Calculated properties

DFT-HSE06 run on Ca3SiO [Pnma], Cl on O's site (remark: further charges may be stable) finished: transition level above valence band (+1/0) = 0.61 eV, transition level below conduction band (+1/0) = 0.00 eV
DFT-HSE06 run on Ag2MgSiTe4 [I-42m], Sr incorporated on the Ag sublattice (SrAg) finished: transition level above valence band (+1/0) = 1.40 eV, transition level below conduction band (+1/0) = 0.03 eV